Simulation summary

MGGAC run on Ba3SrNb2O9 (space group P-3m1), +6.75% shear strain between [0001] and [11-20] (remark: doubtful) finished: average electron effective mass = 0.90 mₑ
LMBJ run on CdHgZn2S4 (space group Pm) finished: average electron effective mass = 0.26 mₑ